Simulation summary

the second transition state in the aqueous cleavage of the Ga-O bond of Ga(OH)2(H2O)-OGa(OH)2(H2O) (a cluster model of Ga2O3) by H2O2 (keeping its O-O bond), 3 further explicit waters, etchant at 1 mol/L, a path on which the metal first binds the new group; at this point: 2 H transfers by ωB97M-V/SMD//B3LYP-D4 => Ga–O(leaving group) Wiberg bond index 0.52, charge of the central Ga in Knizia's intrinsic atomic orbital scheme 1.39 e, leaving-oxygen IAO charge -0.83 e
intermediate in the aqueous cleavage of the Ga-O bond of [Ga(OH)3-OSi(OH)3]⁻ (a cluster model of a silicate of Ga) by HCl, 3 further explicit waters, etchant at 1 mol/L, its parts already together, a path on which the metal first binds the new group; at this point: with the bond whole and a new group other than water on the metal by ωB97M-V/SMD//B3LYP-D4 => Ga–O(leaving group) Wiberg bond index 0.62, charge of the central Ga in Knizia's intrinsic atomic orbital scheme 1.21 e, leaving-oxygen IAO charge -1.02 e, Wiberg bond index (WBI) for the new Ga-Cl bond 0.80
the first transition state in the aqueous cleavage of the Ga-O bond of Ga(OH)2(H2O)-OIn(OH)2(H2O) (a cluster model of an oxide of In, Ga, Zn or Sn, such as IGZO or ITO) by H3PO4, 3 further explicit waters, etchant at 1 mol/L, a path on which the metal first binds the new group; at this point: Ga-O forms and H transfer by ωB97M-V/SMD//B3LYP-D4 => Ga–O(leaving group) Wiberg bond index 0.47, charge of the central Ga in Knizia's intrinsic atomic orbital scheme 1.33 e, leaving-oxygen IAO charge -0.85 e, Wiberg bond order (WBO) of the forming gallium–oxygen bond 0.32
TS2 of the aqueous GaF2(H2O)-OGa(OH)2(H2O) + F⁻ reaction (Ga–O cleavage, cluster model of Ga2O3), 3 further explicit waters, etchant at 1 mol/L, a path on which the metal first binds the new group; at this point: Ga-O breaks by ωB97M-V/SMD//B3LYP-D4 => Ga–O(leaving group) Wiberg bond index 0.09, charge of the central Ga in Knizia's intrinsic atomic orbital scheme 1.47 e, leaving-oxygen IAO charge -0.89 e
first intermediate in the aqueous cleavage of the Ga-O bond of Ga(OH)2(H2O)-OSi(OH)3 (a cluster model of a silicate of Ga) by HF with H3O⁺, 3 further explicit waters, etchant at 1 mol/L, its parts already together, a path on which the metal first binds the new group; at this point: with the bond whole and a new group other than water on the metal by ωB97M-V/SMD//B3LYP-D4 => Ga–O(leaving group) Wiberg bond index 0.62, charge of the central Ga in Knizia's intrinsic atomic orbital scheme 1.42 e, leaving-oxygen IAO charge -1.02 e, Wiberg bond index (WBI) for the new Ga-F bond 0.58
intermediate in the aqueous cleavage of the Ga-O bond of Ga(OH)2(H2O)-OZn(OH)(H2O)2 (a cluster model of an oxide of In, Ga, Zn or Sn, such as IGZO or ITO) by HF with H3O⁺, 3 further explicit waters, etchant at 1 mol/L, its parts already together, a path on which the metal first binds the new group; at this point: with the bond whole and a new group other than water on the metal by ωB97M-V/SMD//B3LYP-D4 => Ga–O(leaving group) Wiberg bond index 0.60, charge of the central Ga in Knizia's intrinsic atomic orbital scheme 1.40 e, leaving-oxygen IAO charge -0.94 e, Wiberg bond index (WBI) for the new Ga-F bond 0.53
second intermediate in the aqueous cleavage of the Ga-O bond of Ga(OH)2(H2O)-OSi(OH)3 (a cluster model of a silicate of Ga) by HCl, 3 further explicit waters, etchant at 1 mol/L, its parts already together, a path on which the metal first binds the new group; at this point: with the bond whole and a new group other than water on the metal by ωB97M-V/SMD//B3LYP-D4 => Ga–O(leaving group) Wiberg bond index 0.43, charge of the central Ga in Knizia's intrinsic atomic orbital scheme 1.24 e, leaving-oxygen IAO charge -0.86 e, Wiberg bond index (WBI) for the new Ga-Cl bond 0.86
second transition state in the aqueous cleavage of the Ga-O bond of [Ga(OH)3-OSi(OH)3]⁻ (a cluster model of a silicate of Ga) by HF, 3 further explicit waters, etchant at 1 mol/L, a path on which the metal first binds the new group; at this point: 2 H transfers by ωB97M-V/SMD//B3LYP-D4 => Ga–O(leaving group) Wiberg bond index 0.40, charge of the central Ga in Knizia's intrinsic atomic orbital scheme 1.32 e, leaving-oxygen IAO charge -1.00 e
the first intermediate in the aqueous cleavage of the Ga-O bond of Ga(OH)2(H2O)-OSn(OH)3 (a cluster model of an oxide of In, Ga, Zn or Sn, such as IGZO or ITO) by oxalic acid, 3 further explicit waters, etchant at 1 mol/L, a path on which the metal first binds the new group; at this point: with the bond whole and a new group other than water on the metal by ωB97M-V/SMD//B3LYP-D4 => Ga–O(leaving group) Wiberg bond index 0.49, charge of the central Ga in Knizia's intrinsic atomic orbital scheme 1.37 e, leaving-oxygen IAO charge -0.82 e
intermediate state in Ga-O bond cleavage by H2PO4⁻(aq) in Ga2O3 represented by the cluster Ga(OH)2(H2O)-OGa(OH)2(H2O), 3 further explicit waters, etchant at 1 mol/L, a path on which the metal first binds the new group; at this point: with the bond whole and a new group other than water on the metal by ωB97M-V/SMD//B3LYP-D4 => Ga–O(leaving group) Wiberg bond index 0.49, charge of the central Ga in Knizia's intrinsic atomic orbital scheme 1.36 e, leaving-oxygen IAO charge -0.84 e
first transition state in the wet etching of Ga2O3 by F⁻(aq), modeled as Ga-O bond breaking in the GaF2(H2O)-OGa(OH)2(H2O) cluster, 3 further explicit waters, etchant at 1 mol/L, a path on which the metal first binds the new group; at this point: Ga-F forms by ωB97M-V/SMD//B3LYP-D4 => Ga–O(leaving group) Wiberg bond index 0.49, charge of the central Ga in Knizia's intrinsic atomic orbital scheme 1.43 e, leaving-oxygen IAO charge -0.84 e, Wiberg bond order (WBO) of the forming gallium–fluorine bond 0.14
first transition state in the wet etching of Ga2O3 by F⁻(aq), modeled as Ga-O bond breaking in the Ga(OH)F(H2O)-OGa(OH)2(H2O) cluster, 3 further explicit waters, etchant at 1 mol/L, a path on which the metal first binds the new group; at this point: Ga-F forms and H transfer by ωB97M-V/SMD//B3LYP-D4 => Ga–O(leaving group) Wiberg bond index 0.46, charge of the central Ga in Knizia's intrinsic atomic orbital scheme 1.39 e, leaving-oxygen IAO charge -0.82 e, Wiberg bond order (WBO) of the forming gallium–fluorine bond 0.09
first transition state in the aqueous cleavage of the Ga-O bond of [Ga(OH)3-OSi(OH)3]⁻ (a cluster model of a silicate of Ga) by HF with H3O⁺, 3 further explicit waters, etchant at 1 mol/L, its parts already together, a path on which the metal first binds the new group; at this point: Ga-F forms by ωB97M-V/SMD//B3LYP-D4 => Ga–O(leaving group) Wiberg bond index 0.62, charge of the central Ga in Knizia's intrinsic atomic orbital scheme 1.39 e, leaving-oxygen IAO charge -1.00 e, Wiberg bond order (WBO) of the forming gallium–fluorine bond 0.12
third transition state in the aqueous cleavage of the Ga-O bond of [Ga(OH)3-OSi(OH)3]⁻ (a cluster model of a silicate of Ga) by HF2⁻, 3 further explicit waters, etchant at 1 mol/L, a path on which the metal first binds the new group; at this point: Ga-O breaks by ωB97M-V/SMD//B3LYP-D4 (remark: continuum solvation is poor at so high a charge) => Ga–O(leaving group) Wiberg bond index 0.10, charge of the central Ga in Knizia's intrinsic atomic orbital scheme 1.40 e, leaving-oxygen IAO charge -1.05 e
the first transition state in the aqueous cleavage of the Ga-O bond of Ga(OH)2(H2O)-OGa(OH)2(H2O) (a cluster model of Ga2O3) by NH2OH (by its O), 3 further explicit waters, etchant at 1 mol/L, a path on which the metal first binds the new group; at this point: Ga-O forms and H transfer by ωB97M-V/SMD//B3LYP-D4 => Ga–O(leaving group) Wiberg bond index 0.65, charge of the central Ga in Knizia's intrinsic atomic orbital scheme 1.29 e, leaving-oxygen IAO charge -1.01 e, Wiberg bond order (WBO) of the forming gallium–oxygen bond 0.22
second intermediate in the cleavage of the Ga–O bond of the Ga2O3 cluster model Ga(OH)F(H2O)-OGa(OH)2(H2O) by HF2⁻ in aqueous solution, 3 further explicit waters, etchant at 1 mol/L, a path on which the metal first binds the new group; at this point: with the bond whole and a new group other than water on the metal by ωB97M-V/SMD//B3LYP-D4 => Ga–O(leaving group) Wiberg bond index 0.38, charge of the central Ga in Knizia's intrinsic atomic orbital scheme 1.37 e, leaving-oxygen IAO charge -0.82 e
third transition state in the aqueous cleavage of the Ga-O bond of Ga(OH)2(H2O)-OIn(OH)2(H2O) (a cluster model of an oxide of In, Ga, Zn or Sn, such as IGZO or ITO) by oxalic acid, 3 further explicit waters, etchant at 1 mol/L, a path on which the metal first binds the new group; at this point: Ga-O breaks by ωB97M-V/SMD//B3LYP-D4 => Ga–O(leaving group) Wiberg bond index 0.06, charge of the central Ga in Knizia's intrinsic atomic orbital scheme 1.39 e, leaving-oxygen IAO charge -0.69 e
Ga2O3 model cluster Ga(OH)2(H2O)-OGa(OH)2(H2O) at the second transition state of its gallium–oxygen bond scission by H2SO4 in aqueous medium, 3 further explicit waters, etchant at 1 mol/L, its parts already together, a path on which the metal first binds the new group; at this point: Ga-O breaks by ωB97M-V/SMD//B3LYP-D4 => Ga–O(leaving group) Wiberg bond index 0.07, charge of the central Ga in Knizia's intrinsic atomic orbital scheme 1.37 e, leaving-oxygen IAO charge -0.89 e